First-principles data

1. orthorhombic ordered Sn0.75Ge0.25O2 in Immm, S replacing Sn: the study of a defect in HSE06 (with r2SCAN's lattice and size correction) donor level below the CBM (HSE06) 1.08 eV, depth of the deepest CTL from the closest band edge (HSE06 hybrid functional) 1.08 eV
2. monoclinic RuCa3O6 in P2_1/c, neutral vacant O site, under oxygen-rich conditions: r2SCAN formation enthalpy 0.85 eV
3. orthorhombic Au4Ca2Ba in Immm: r2SCAN+rVV10 V/N 26.0 Å^3/atom
4. (0001)-oriented rhombohedral ThHOCl surface in R-3m: HSE06, as a correction to r2SCAN+rVV10 IP_HSE06 8.40 eV, depth of the HSE06 conduction band edge below the vacuum level at the most stable surface 3.21 eV
5. Mn4FeGe in Cm: r2SCAN V/N 13.3 Å^3/atom
6. orthorhombic Sc12Cu11Sr12LiSe36 in Imm2: r2SCAN net spin moment 0.00 Bohr magnetons per atom
7. tetragonal Al2ZnTe4 in I-4: HSE06 calculated minimum vertical gap between the valence and conduction bands 2.55 eV
8. (0001)-oriented rhombohedral Rh3NiCe2 surface in R-3m: r2SCAN work function Φ 2.81 eV
9. A15 Nb3Sn in Pm-3n, (211) surface: r2SCAN work function Φ 3.97 eV
10. tetragonal GaUGe2 in P4/mmm: r2SCAN V/N 19.0 Å^3/atom
11. Zn2SnSiAs4 in I-4, V on Sn's site: the study of a defect in HSE06 (with r2SCAN's lattice and size correction) defect acceptor ionization energy E_A − E_V calculated with HSE06 0.17 eV, depth of the deepest CTL from the closest band edge (HSE06 hybrid functional) 0.17 eV
12. anosovite-type Ta3N5: r2SCAN+rVV10 net spin moment 0.00 Bohr magnetons per atom
13. WCo in P63/mmc: PBEsol net spin moment 0.00 Bohr magnetons per atom
14. orthorhombic Sr2OCl2 in Ibam, start: HSE06: GW (G₀W₀@HSE06) calculated bandgap 6.20 eV
15. monoclinic V4TlO10 in C2/m: r2SCAN+U bulk modulus B_0 65 GPa
16. PrY7Pd40Sn8 in I4/mmm: r2SCAN shear modulus G 47 GPa, Young modulus 127 GPa
17. orthorhombic ScYSe3 in Cmcm: r2SCANh calculated bandgap 1.00 eV
18. triclinic Bi9In6K11 in P-1: r2SCAN+rVV10 heat of formation -0.47 eV per atom
19. (0 0 1)-oriented triclinic CsAs2Te4 surface in P1: r2SCAN surface energy σ 0.09 J/m^2
20. monoclinic ZnCu2SiSe2S2 in C2, Cr replacing Cu: the study of a defect (r2SCAN, against HSE06's band edges) defect formation energy E_f (E_F at midgap, most favorable chemical potentials) 1.64 eV
21. La3ScO6 in R-3, interstitial Ni: the study of a defect (r2SCAN, against HSE06's band edges) defect formation energy E_f (E_F at midgap, most favorable chemical potentials) 2.10 eV, midgap interstitial formation energy E_form relative to the elemental phase 2.10 eV
22. MgV2Ga4 in I4/mmm: r2SCAN bulk modulus B_0 100 GPa
23. wurtzite CdO in P63mc: r2SCAN shear modulus G 15.3 GPa, Young modulus 43.7 GPa
24. (0 0 1)-oriented ε-Cu3Sb surface in Pmmn: r2SCAN adsorption energy E_ads of F at the r2SCAN level -0.271 eV